Simulation summary

According to HSE06, tetragonal CaHf$_{2}$Ir$_{2}$ (space group I4/mmm) has an elastic constant C33 of 209.1 GPa, an elastic constant C44 of 30.98 GPa, a Poisson's ratio (Hill average) of 0.379, a longitudinal speed of sound in a polycrystal of 3.857 km/s, a transverse speed of sound in a polycrystal of 1.705 km/s and an elastic Debye temperature of 204.4 K. At the HSE06 level, orthorhombic CrHf$_{6}$In$_{3}$Nb$_{2}$ (space group Cmmm) shows a formation energy of -0.07 eV per atom. At the PET-OMAD-S+D3(BJ) (machine-learned potential) level, K4SSe (space group R-3m) shows a bulk modulus of 22 GPa. At the HISS level, Cu3Al5 (space group Amm2) shows a volume of 14.3 Å³ per atom. At the optB88-vdW level, K2VBr3F (space group Immm) (on the lattice of K2VCl3F) shows a largest spin moment on one atom of 2.593 μB. At the PET-OMat-S (machine-learned potential) level, tetragonal LaN$_{2}$W (space group P4/mmm) (remark: without LO-TO splitting) shows a highest zone-center phonon frequency of 583 cm⁻¹. At the MS-PBEl level, rhombohedral Au$_{4}$CaSb$_{2}$ (space group R$\bar{3}$m) shows a density of states within about 0.2 eV of the Fermi level of 0.284 states/eV per atom. According to HISS, Co3NiSi8 (space group Pm-3m) has a volume of 12.3 Å³ per atom. According to PBEsol, Cu3TaS2Te2 (space group Cmm2) (at 2 GPa) has a theoretical smallest direct gap of 1.518 eV. According to r2SCAN, rhombohedral AgCo$_{3}$NbNi (space group R3m) (biaxially strained by +0.75% in the (0001) plane) (remark: without LO-TO splitting) has a highest zone-center phonon frequency of 366 cm⁻¹. According to AM05, orthorhombic AsIn$_{3}$PSb (space group C222$_{1}$) has a formation energy of -0.16 eV per atom. At the PET-OMat-S+D3(BJ) (machine-learned potential) level, Cd3Mg2SeTe4 (space group I-4m2) shows an elastic constant C44 of 18.37 GPa, a Poisson's ratio (Hill average) of 0.358, a longitudinal speed of sound in a polycrystal of 3.396 km/s, a transverse speed of sound in a polycrystal of 1.597 km/s and an elastic Debye temperature of 167.8 K. At the PBEsol level, orthorhombic BeBr$_{3}$Rb (space group Cmc2$_{1}$) shows a volume of 31.2 Å³ per atom. At the LDA level, orthorhombic Al$_{3}$GaInSb$_{5}$ (space group Imm2) shows a volume of 29.2 Å³ per atom. At the LDA level, orthorhombic Hg$_{2}$InRbSe$_{4}$ (space group I222) (remark: doubtful) shows a hole mass (harmonic mean over directions) of 3.037 m_e. According to MACE-MPA-0 (machine-learned potential), rhombohedral CrHf$_{2}$V$_{3}$ (space group R$\bar{3}$m) (remark: doubtful: it relaxed to a cell whose proportions differ from the given one's by over 8%) has a bulk modulus of 158 GPa.